r²SCAN gives BaLaMnFeO6 [F-43m] a volume of 11.9 Å³ per atom.
r2SCAN+rVV10 predicts that NaGaIrO5 [C2/c] has a volume of 12.0 Å³ per atom.